Crystal & System & Method & Remark & Core-level B 1s binding-energy shift (relative to the perfect crystal) [eV] \\
\hline
zinc-blende BN & boron self-interstitial ($\mathrm{B_{i}}$), charge +1, atom: B with 4 N at 1.55 to 1.63 Å, 2.7 Å from the defect & HSE06 ΔSCF on r2SCAN geometries & such values missed their lab check, which had only other elements & 0.93 \\